[r2SCAN] NiRb2P2 (Pmma, No. 51): net moment = 0.00 μB/atom
[HSE06] CuCo2O3 (P3m1): largest atomic moment = 2.37 μB, magnetisation = 0.00 T, lead of parallel spins over the best other order = -274 meV per magnetic atom
[r2SCAN] ordered Ta2.5Nb0.5Mn3C (I4_1md, No. 109): energy of formation = -0.31 eV/atom
[PBE] Sc2Pt2SnTe (I-42d): volume = 22.1 Å³/atom
[r2SCAN+rVV10] PbPtBr6 (I-4): net moment = 0.00 μB/atom
[r2SCAN+rVV10] brannerite-type V2MnO6: density = 4.28 g/cm³, energy above competing phases = -12 meV/atom, cohesive energy = 5.88 eV/atom
[HSE06] In2Ba3O5Cl2 (I4/mmm, No. 139): theoretical least direct gap = 3.97 eV
[r2SCAN] Tc3LaSi2 (P6/mmm, No. 191): largest atomic moment = 0.60 μB, magnetisation = 0.22 T, size of the spin polarisation at Fermi level = 7 %, lead of parallel spins over the best other order = 3.7 meV per magnetic atom
[r2SCAN] Ga2Zn2Nd (I4/mmm, No. 139): energy of formation = -0.53 eV/atom
[r2SCAN] MnCr2B4 (Immm, No. 71): volume = 8.2 Å³/atom
[r2SCAN] Al2CoMn (I4/mmm, No. 139): theoretical band gap = 0.00 eV
[r2SCAN+rVV10] FeSrSiO4 (I-4, No. 82): density = 4.11 g/cm³, cohesive energy = 5.96 eV/atom
[HSE06] Sc3Pt2Rb3S10 (C2/m, No. 12): theoretical least direct gap = 2.31 eV
[r2SCAN+D4] NH4Cl5 (Imm2, No. 44): volume = 19.9 Å³/atom
[r2SCAN] LiBS2O8 (C2): net moment = 0.00 μB/atom
[r2SCAN+U+rVV10] Mn12F23 (P1, No. 1): volume = 12.9 Å³/atom